Simulation summary

We ran HSE on Pt_Zr in monoclinic zirconium(IV) oxide in P2_1/c (charge +2, spin 1, about C1 symmetry, nucleus: O with 3 Zr at 2.05 to 2.20 Å, 2.76 Å from the atom with the most spin) (remark: a lower, rearranged state exists) and found that its smallest-magnitude principal value of the ¹⁷O hyperfine tensor is 0.02 MHz, its ¹⁷O principal hyperfine coupling constant (middle by magnitude) is -0.18 MHz, its ¹⁷O principal hyperfine coupling constant (largest in magnitude) is -12.1 MHz and its core spin-polarisation contribution to A_iso(¹⁷O) is 3.31 MHz.